Computed values

Task: estimate the r2SCAN meta-GGA result for Ce₂IrGe [No. 11].
Answer: calculated energy gap 0.0 eV

Q: What does DFT-LDA give for La4SbP2Se [P2/m]?
A: The DOS within ~0.2 eV of EF is 0.296 states/eV per atom.

Q: What does DFT (PBEsol) give for In₃GaAl₄SbAs₇ [No. 6]?
A: The average volume per atom is 26 Å3/atom.

Task: estimate the PET-OMat-S (machine-learned potential) result for CuCoSnS₄ [No. 74].
Answer: G_VRH 42.83 GPa, E_Hill 110.1 GPa, VRH Poisson's ratio 0.285, polycrystalline longitudinal sound velocity 5.433 km s⁻¹, polycrystalline transverse sound velocity 2.977 km s⁻¹ and Debye temperature ΘD from the average sound velocity 376.1 K

Task: estimate the DFT-LDA result for Cr2TaHfC4 [P2/m] (remark: not the ground state).
Answer: total magnetic moment per atom 0.2 μB/atom

Task: estimate the DFT (PBEsol) result for Y₅HfN₆ [No. 12].
Answer: enthalpy of formation -1.9 eV atom⁻¹

Task: estimate the r2SCAN meta-GGA result for IrCuAl₂ [No. 67] (at 1.5 GPa).
Answer: average volume per atom 13 Å3/atom

Q: What does HSE06 hybrid DFT give for MgZnGa [P63/mmc]?
A: The enthalpy of formation is -0.1 eV atom⁻¹.